1. orthorhombic intermetallic Ba2SrPd4Bi3 (C222), cadmium dopant on a bismuth site (5-fold site), 1 of 9 replaced: DFT-r2SCAN density of electronic states g(E) within roughly 0.4 eV on either side of the Fermi level 0.413 states/eV per atom
2. hexagonal intermetallic VRh3 (P6_3/mmc), neutral antisite rhodium on the vanadium sublattice, 24-site supercell: DFT-r2SCAN density of electronic states g(E) within roughly 0.4 eV on either side of the Fermi level 0.850 states/eV per atom
3. rhombohedral Zr2S3 (zirconium sulfide) (R-3): DFT-PBEsol density of electronic states g(E) within roughly 0.4 eV on either side of the Fermi level 0.419 states/eV per atom
4. orthorhombic intermetallic Pd5Au2Cu (Pbam), neutral missing palladium atom (site 3 of 3), 32-site supercell: DFT-HSE06 density of electronic states g(E) within roughly 0.4 eV on either side of the Fermi level 0.565 states/eV per atom
5. trigonal SnSi4C3Ge2 (P3m1), neutral antisite silicon on the germanium sublattice (site 2 of 2), 30-site supercell: rev-vdW-DF2 density of electronic states g(E) within roughly 0.4 eV on either side of the Fermi level 0.142 states/eV per atom
6. tetragonal MgLa2CoC (magnesium lanthanum cobalt carbide) (P4/mmm), phosphorus dopant on a carbon site, 1 of 6 replaced: r2SCAN+rVV10 density of electronic states g(E) within roughly 0.4 eV on either side of the Fermi level 0.674 states/eV per atom
7. ScFeCo2Sb2 (Pmn21): DFT-PBEsol density of electronic states g(E) within roughly 0.4 eV on either side of the Fermi level 0.506 states/eV per atom, spin polarization near E_F 40.04 %, max. atomic spin moment m_s 2.696 Bohr magnetons
8. CaB2NbO6 (R-3), neutral Nb vacancy, 40-atom cell: SCAN density of electronic states g(E) within roughly 0.4 eV on either side of the Fermi level 0.282 states/eV per atom
9. D022 tantalum trialuminide, gold dopant on an aluminum site (site 1 of 2), 1 of 27 replaced: rev-vdW-DF2 density of electronic states g(E) within roughly 0.4 eV on either side of the Fermi level 0.249 states/eV per atom
10. monoclinic Sc3SiS2 (C2/m), indium dopant on a scandium site (site 1 of 2), 1 of 15 replaced: DFT-PBEsol density of electronic states g(E) within roughly 0.4 eV on either side of the Fermi level 0.350 states/eV per atom
11. SnSi5C2Ge4 (P3m1), neutral C vacancy (4-fold site), 36-atom cell: DFT-r2SCAN density of electronic states g(E) within roughly 0.4 eV on either side of the Fermi level 0.231 states/eV per atom
12. tetragonal Zr2PtSi2 (zirconium platinum silicide) (P4/mbm), iridium dopant on a platinum site, 1 of 6 replaced: DFT-HSE06 density of electronic states g(E) within roughly 0.4 eV on either side of the Fermi level 0.315 states/eV per atom
13. triclinic GaAl2N2As (P1): r2SCAN+SOC density of electronic states g(E) within roughly 0.4 eV on either side of the Fermi level 0.052 states/eV per atom
14. hexagonal intermetallic Ag2Al (P-62m): DFT-r2SCAN density of electronic states g(E) within roughly 0.4 eV on either side of the Fermi level 0.255 states/eV per atom
15. TaPd (P4/nmm), Mo substituting for Ta, 1 in 16: r2SCAN+SOC density of electronic states g(E) within roughly 0.4 eV on either side of the Fermi level 0.613 states/eV per atom
16. monoclinic Ni3Zn2B (nickel zinc boride) (C2/m), gallium dopant on a boron site, 1 of 6 replaced: r2SCAN+SOC density of electronic states g(E) within roughly 0.4 eV on either side of the Fermi level 0.404 states/eV per atom
17. LiAg4Zn4 (I4/mmm): DFT (LDA) density of electronic states g(E) within roughly 0.4 eV on either side of the Fermi level 0.266 states/eV per atom
18. tetragonal intermetallic V4Ru4Ni5 (I4/m): mBEEF density of electronic states g(E) within roughly 0.4 eV on either side of the Fermi level 0.893 states/eV per atom
19. trigonal Ga3Al3N4P2 (P3m1), carbon dopant on a nitrogen site (site 3 of 4), 1 of 12 replaced: r2SCAN+SOC density of electronic states g(E) within roughly 0.4 eV on either side of the Fermi level 0.053 states/eV per atom
20. Si2CGe (Pmc21), neutral C vacancy (site 2 of 2), 32-atom cell: DFT-PBEsol density of electronic states g(E) within roughly 0.4 eV on either side of the Fermi level 0.185 states/eV per atom
21. orthorhombic intermetallic Ta2Ru (Cmcm), neutral missing ruthenium atom, 36-site supercell: DFT-HSE06 density of electronic states g(E) within roughly 0.4 eV on either side of the Fermi level 0.458 states/eV per atom
22. cubic intermetallic Nb3Zn (Pm-3n), neutral missing zinc atom, 32-site supercell: DFT-HSE06 density of electronic states g(E) within roughly 0.4 eV on either side of the Fermi level 0.985 states/eV per atom
23. hexagonal ruthenium(III) bromide (P6_3/mcm), neutral copper at an interstitial site, 24-site supercell: rVV10 density of electronic states g(E) within roughly 0.4 eV on either side of the Fermi level 0.695 states/eV per atom
24. cubic intermetallic Pd7Sn (Fm-3m), lead dopant on a tin site, 1 of 4 replaced: DFT (LDA) density of electronic states g(E) within roughly 0.4 eV on either side of the Fermi level 1.159 states/eV per atom
25. trigonal intermetallic Fe2Co3Pd (P3m1): DFT-r2SCAN density of electronic states g(E) within roughly 0.4 eV on either side of the Fermi level 0.891 states/eV per atom, spin polarization near E_F -69.73 %, max. atomic spin moment m_s 2.857 Bohr magnetons
26. monoclinic InB5P3As3 (Cm), tellurium dopant on an arsenic site (next to 3 B and 1 In), 1 of 9 replaced: r2SCAN-L density of electronic states g(E) within roughly 0.4 eV on either side of the Fermi level 0.186 states/eV per atom
27. tetragonal Ba2Au3Sn4Ge (barium gold tin germanide) (P-4m2), neutral antisite germanium on the tin sublattice (site 1 of 3), 30-site supercell: DFT-PBEsol density of electronic states g(E) within roughly 0.4 eV on either side of the Fermi level 0.371 states/eV per atom
28. orthorhombic intermetallic CoAgAl2 (Cmme): r2SCAN+rVV10 density of electronic states g(E) within roughly 0.4 eV on either side of the Fermi level 0.169 states/eV per atom
29. monoclinic Zr3NbSi4C8 (Pm), boron dopant on a carbon site (site 1 of 8), 1 of 16 replaced: r2SCAN-L density of electronic states g(E) within roughly 0.4 eV on either side of the Fermi level 0.171 states/eV per atom
30. D022 Pd3In, silver dopant on an indium site, 1 of 8 replaced: MGGAC density of electronic states g(E) within roughly 0.4 eV on either side of the Fermi level 0.564 states/eV per atom
31. monoclinic NbMoS2Se2 (Pm), neutral missing sulfur atom (site 3 of 4), 24-site supercell: GFN1-xTB (tight binding) (remark: doubtful: it relaxed to a cell whose proportions differ from the given one's by over 8%) density of electronic states g(E) within roughly 0.4 eV on either side of the Fermi level 0.668 states/eV per atom
32. monoclinic dizirconium carbide (C2/m), chlorine dopant on a carbon site, 1 of 12 replaced: r2SCAN-L density of electronic states g(E) within roughly 0.4 eV on either side of the Fermi level 0.636 states/eV per atom